Computed values

substitution of C₂H₃N₃ for H₂O in aqueous [Cu(H₂O)₆]²⁺ to form [Cu(C₂H₃N₃)(H₂O)₅]²⁺, ligand, in any protonation state: 1,2,4-triazole by PBE0-D3(BJ)/SMD//B3LYP-D4 with no outer waters (remark: the same calculation in ωB97M-V/SMD missed its lab check; the method's mean absolute error on like measurements is 8.8 log units) -> decadic logarithm of the complexation constant at 25 °C 4.2
stepwise complex formation [VF₄(H₂O)₂]⁻ + F⁻ ⇌ [VF₅(H₂O)]²⁻ + H₂O in water by PBE0-D3(BJ)/SMD//B3LYP-D4 with no outer waters (remark: the same calculation in ωB97M-V/SMD missed its lab check; the method's mean absolute error on like measurements is 8.8 log units) -> decadic logarithm of the complexation constant at 25 °C 8.8
substitution of C₃H₄N₂ for H₂O in aqueous [Zn(C₃H₄N₂)(H₂O)₅]²⁺ to form [Zn(C₃H₄N₂)₂(H₂O)₄]²⁺, ligand, in any protonation state: imidazole by LC-ωPBE-D3(BJ)/SMD//B3LYP-D4 with no outer waters (remark: the same calculation in ωB97M-V/SMD missed its lab check; the method's mean absolute error on like measurements is 8.8 log units) -> decadic logarithm of the complexation constant at 25 °C 3.9
the aqueous equilibrium [Mn(H2O)6]²⁺ + SO4²⁻ ⇌ [Mn(SO4)(H2O)5] + H2O, ligand, in any protonation state: sulfate by r2SCAN-D4/SMD//B3LYP-D4 with no outer waters (remark: the same calculation in ωB97M-V/SMD missed its lab check; the method's mean absolute error on like measurements is 8.8 log units) -> decadic logarithm of the complexation constant at 25 °C 11.3
the aqueous equilibrium [GeF3]⁻ + F⁻ ⇌ [GeF4]²⁻ by ωB97M-V/SMD//B3LYP-D4 with 12 explicit outer waters (remark: this method missed its lab check; the method's mean absolute error on like measurements is 1.8 log units) -> decadic logarithm of the complexation constant at 25 °C -5.0, standard reaction free energy ΔG° at 25 °C 28.3 kJ mol⁻¹
formation of the neutral aqueous complex [SnF₄(H₂O)₂] from [SnF₃(H₂O)₃]⁺ and F⁻ with release of H₂O by r2SCAN-D4/SMD//B3LYP-D4 with 12 explicit outer waters (remark: the same calculation in ωB97M-V/SMD missed its lab check; the method's mean absolute error on like measurements is 1.9 log units) -> decadic logarithm of the complexation constant at 25 °C 4.6
the aqueous equilibrium [MnCl(H2O)5]⁺ + Cl⁻ ⇌ [MnCl2(H2O)4] + H2O by ωB97M-V/SMD//B3LYP-D4 with no outer waters (remark: this method missed its lab check; the method's mean absolute error on like measurements is 8.1 log units) -> decadic logarithm of the complexation constant at 25 °C 5.9, standard reaction free energy ΔG° at 25 °C -33.7 kJ mol⁻¹
the aqueous equilibrium [AgI2(H2O)]⁻ + I⁻ ⇌ [AgI3]²⁻ + H2O by PBE0-D3(BJ)/SMD//B3LYP-D4 with 12 explicit outer waters (remark: the same calculation in ωB97M-V/SMD missed its lab check; the method's mean absolute error on like measurements is 2.2 log units) -> decadic logarithm of the complexation constant at 25 °C 0.3
reaction of [Zn(NH₃)₄]²⁺ with NH₃ in water to give [Zn(NH₃)₅]²⁺ by r2SCAN-D4/SMD//B3LYP-D4 with no outer waters (remark: the same calculation in ωB97M-V/SMD missed its lab check; the method's mean absolute error on like measurements is 8.8 log units) -> decadic logarithm of the complexation constant at 25 °C -0.7
anation of [Ga(H₂O)₆]³⁺ by C₆H₅O⁻ in aqueous medium to yield [Ga(C₆H₅O)(H₂O)₅]²⁺ and H₂O, ligand, in any protonation state: phenolate by PBE0-D3(BJ)/SMD//B3LYP-D4 with no outer waters (remark: the same calculation in ωB97M-V/SMD missed its lab check; the method's mean absolute error on like measurements is 8.8 log units) -> decadic logarithm of the complexation constant at 25 °C 16.6
reaction [Co(H₂O)₆]²⁺ + C₄H₁₃N₃ ⇌ [Co(C₄H₁₃N₃)(H₂O)₃]²⁺ + 3 H₂O in aqueous solution, ligand, in any protonation state: diethylenetriamine by PBE0-D3(BJ)/SMD//B3LYP-D4 with no outer waters (remark: the same calculation in ωB97M-V/SMD missed its lab check; the method's mean absolute error on like measurements is 8.8 log units) -> decadic logarithm of the complexation constant at 25 °C 20.0
formation of [Al(C₅HF₆O₂)(H₂O)₄]²⁺ and 2 H₂O from [Al(H₂O)₆]³⁺ and C₅HF₆O₂⁻ in aqueous solution, ligand, in any protonation state: hexafluoroacetylacetonate by ωB97M-V/SMD//B3LYP-D4 with 12 explicit outer waters (remark: this method missed its lab check; the method's mean absolute error on like measurements is 1.8 log units) -> decadic logarithm of the complexation constant at 25 °C 4.0, standard reaction free energy ΔG° at 25 °C -22.7 kJ mol⁻¹